Simulation summary

According to Ziman's formula (on r2SCAN's electron-phonon coupling, with PBEsol's spin-orbit correction), rhombohedral AlIr3Y2 in R-3m has a (1/ρ)(dρ/dT) of the phonon-limited resistivity at 300 K in r2SCAN with any SOC correction of 0.352 % per K.
At the Ziman's formula (on r2SCAN's electron-phonon coupling, with PBEsol's spin-orbit correction) level, orthorhombic TaSc4N5 in Immm shows a (1/ρ)(dρ/dT) of the phonon-limited resistivity at 300 K in r2SCAN with any SOC correction of 0.392 % per K.